## gas-phase oxygen transfer NbCp(CO)3 + N2O → NbOCp(CO)3 + N2
ωB97X-D3(BJ) results
activation entropy at 298 K and 1 bar relative to the separated reactants on the singlet surface: -148.7 J/(mol K)
zero-point vibrational energy contribution to the enthalpy of activation from separated reactants along the singlet path: -5.7 kJ/mol

## vapor-phase ligand metathesis of Sn(C2H5)2(CH3)2 with Zn(C2H5)2 giving Sn(C2H5)3(CH3) and Zn(C2H5)(CH3)
ωB97X-D3(BJ) results
activation entropy at 298 K and 1 bar relative to the separated reactants on the singlet surface: -222.6 J/(mol K)
zero-point vibrational energy contribution to the enthalpy of activation from separated reactants along the singlet path: 4.3 kJ/mol

## gas-phase reaction between Ga(C2H5)3 and atomic Br yielding Ga(C2H4)(C2H5)2 and HBr by abstraction
ωB97X-D3(BJ) results
ΔS‡ (298 K, 1 bar, doublet path, vs. separated reactants): -122.7 J/(mol K)
ZPE(TS) − ΣZPE(isolated reactants) for the doublet path: -12.9 kJ/mol

## gas-phase protolysis Nb((CH3)3CN)(N(CH3)2)3 + (CH3)2NNH2 → Nb(CH3N(CH3)NH)((CH3)3CN)(N(CH3)2)2 + HN(CH3)2
ωB97X-D3(BJ) results
activation entropy at 298 K and 1 bar relative to the separated reactants on the singlet surface: -211.7 J/(mol K)
zero-point vibrational energy contribution to the enthalpy of activation from separated reactants along the singlet path: -2.6 kJ/mol

## gas-phase ligand exchange Cu(dmap)2 + BCl3 → Cu(dmap)Cl + BCl2OCH(CH2N(CH3)2)(CH3), dmap: 1-dimethylamino-2-propoxide
ωB97X-D3(BJ) results
ΔS‡ (298 K, 1 bar, doublet path, vs. separated reactants): -185.4 J/(mol K)
ZPE(TS) − ΣZPE(isolated reactants) for the doublet path: 8.6 kJ/mol

## gas-phase reaction Mo(CH3O)Cl4 + CH3OH → Mo(CH3O)2Cl3 + HCl
ωB97X-D3(BJ) results
ΔS‡ (298 K, 1 bar, doublet path, vs. separated reactants): -181.5 J/(mol K)
ZPE(TS) − ΣZPE(isolated reactants) for the doublet path: -7.0 kJ/mol

## gas-phase protolysis NbCp(CO)4 + HCOOH → Nb(HCOO)(CO)4 + CpH
ωB97X-D3(BJ) results
activation entropy at 298 K and 1 bar relative to the separated reactants on the singlet surface: -176.5 J/(mol K)
zero-point vibrational energy contribution to the enthalpy of activation from separated reactants along the singlet path: -11.5 kJ/mol

## MoO2Cl2 + HBr → MoO(OH)BrCl2 (addition, gas phase)
ωB97X-D3(BJ) results
activation entropy at 298 K and 1 bar relative to the separated reactants on the singlet surface: -146.2 J/(mol K)
zero-point vibrational energy contribution to the enthalpy of activation from separated reactants along the singlet path: 0.4 kJ/mol